Computed values

Task: estimate the MACE-MPA-0 (machine-learned potential) result for Se replacing Ti in ilmenite-type TiZnO3 in R-3 (1 out of 8).
Answer: substitution energy 7.84 eV

Q: What does HSE06 hybrid DFT give for Cl replacing S in In2CdS2Se2 in C2 (1 out of 10)?
A: The substitution energy is 0.86 eV.

Task: estimate the r2SCAN+D3(BJ) result for As replacing Te (site 1 of 2) in Pt4S3Se3Te2 in P1 (1 out of 4).
Answer: substitution energy 0.28 eV

Task: estimate the GGA-PBEsol result for Mo replacing In in InP (1 out of 16).
Answer: substitution energy 2.01 eV

Task: estimate the vdW-DF-C09 result for Pb replacing In (5-fold site) in In3MgSr in I-4m2 (1 out of 15) (remark: doubtful: it includes the strain energy of another functional's geometry).
Answer: substitution energy 0.31 eV

Q: What does DFT-LDA give for Si replacing S in GeS2 in I-42d (1 out of 20) (remark: doubtful: it includes the strain energy of another functional's geometry)?
A: The substitution energy is 1.96 eV.

Q: What does PET-OMat-S (machine-learned potential) give for Mg replacing Mn in τ-AlMn in P4/mmm (1 out of 16)?
A: The substitution energy is 1.29 eV.

Task: estimate the OFR2 result for Fe replacing Mn in Ni3Mn in P63/mmc (1 out of 6) (remark: doubtful: it includes the strain energy of another functional's geometry).
Answer: substitution energy 0.04 eV

Task: estimate the r2SCAN meta-GGA result for Al substituting for Ga in MgPd2Ga in P63/mmc (1 in 8).
Answer: substitution energy -0.31 eV

Task: estimate the HSE06 hybrid DFT result for Tl substituting for In in La3InO in R-3m (1 in 7).
Answer: substitution energy 0.25 eV

Task: estimate the r2SCAN meta-GGA result for Hf substituting for Ta in TaRuPd2 in P4/mmm (1 in 8).
Answer: substitution energy -0.94 eV

Task: estimate the PET-OMat-S+D3(BJ) (machine-learned potential) result for As replacing S (next to 1 Mo and 2 W) in a sheet of MoWS2Te2 (1 out of 12).
Answer: substitution energy 1.66 eV

Q: What does GGA-PBEsol give for Ta replacing Ca in YCaS2 in R-3m (1 out of 7)?
A: The substitution energy is 4.13 eV.

Q: What does SOGGA give for In replacing Hg in HgBeS2 in P-4m2 (1 out of 8)?
A: The substitution energy is 0.41 eV.

Q: What does GGA-PBEsol give for Sn replacing Si (site 2 of 5) in Ge9Si5 in Cm (1 out of 15)?
A: The substitution energy is 0.25 eV.

Task: estimate the r2SCAN+SOC result for Hf replacing Sr (9-fold site) in InIr2Sr2Si in P4mm (1 out of 8).
Answer: substitution energy 0.52 eV

Task: estimate the HSE06 hybrid DFT result for Zr substituting for Hf in MgHfBi in I4/mmm (1 in 10).
Answer: substitution energy -0.39 eV

Task: estimate the GGA-PBEsol result for Ga replacing Si (3-fold site) in Ba2Si in P31m (1 out of 9).
Answer: substitution energy 0.52 eV

Task: estimate the optB88-vdW result for Sn replacing Ge (4-fold site) in Zn4AgLa2Ge3 in C222 (1 out of 9) (remark: doubtful: it includes the strain energy of another functional's geometry).
Answer: substitution energy 0.08 eV

Q: What does DFT-LDA give for Cl replacing O (next to 1 Al, 1 Cu and 2 In) in AlInCu2O4 in P2/m (1 out of 16) (remark: doubtful: it includes the strain energy of another functional's geometry)?
A: The substitution energy is 3.96 eV.

Task: estimate the GGA-PBEsol result for La replacing Hf in V2HfO7 in Pa-3 (1 out of 4).
Answer: substitution energy 2.77 eV

Task: estimate the GGA-PBEsol result for Ru replacing Rh in Cu5Pd2Rh in Fmmm (1 out of 4).
Answer: substitution energy 0.99 eV

Task: estimate the SevenNet-0 (machine-learned potential) result for Al replacing Ga (site 3 of 3) in Ga8AgMg2 in Cmmm (1 out of 24).
Answer: substitution energy 0.03 eV

Q: What does r2SCAN+D3(BJ) give for H replacing O (4-fold site) in wolframite-type VInO4 (1 out of 32) (remark: doubtful: it includes the strain energy of another functional's geometry)?
A: The substitution energy is 3.43 eV.

Task: estimate the SevenNet-l3i5 (machine-learned potential) result for Ga substituting for Si in CeMo2CSi2 in P4/mmm (1 in 8).
Answer: substitution energy 0.65 eV

Q: What does r2SCAN+SOC give for Te replacing Se (5-fold site) in BiBaSe3 in P-1 (1 out of 18) (remark: doubtful: it includes the strain energy of another functional's geometry)?
A: The substitution energy is 0.51 eV.

Task: estimate the r2SCAN+SOC result for Sn replacing As in Pd2CaPAs in I4mm (1 out of 9) (remark: doubtful: it includes the strain energy of another functional's geometry).
Answer: substitution energy 0.56 eV

Q: What does GGA-PBEsol give for Pd replacing Be in wurtzite-derived BeSiN2 (1 out of 8)?
A: The substitution energy is 6.64 eV.

Task: estimate the MACE-MPA-0 (machine-learned potential) result for Al replacing Ni in Ni3N in P6322 (1 out of 18).
Answer: substitution energy -1.23 eV

Task: estimate the HSE06 hybrid DFT result for Mo replacing Ga in Ga2Te5 in I4/m (1 out of 8) (remark: doubtful: it includes the strain energy of another functional's geometry).
Answer: substitution energy 2.68 eV

Task: estimate the r2SCAN meta-GGA result for Ge replacing Bi in InBiO3 in R3c (1 out of 8).
Answer: substitution energy 1.07 eV

Q: What does MS-PBEl give for Hf substituting for Ti in Ti2PtCuAl2 in P-6m2 (1 in 16) (remark: doubtful: it includes the strain energy of another functional's geometry)?
A: The substitution energy is -0.02 eV.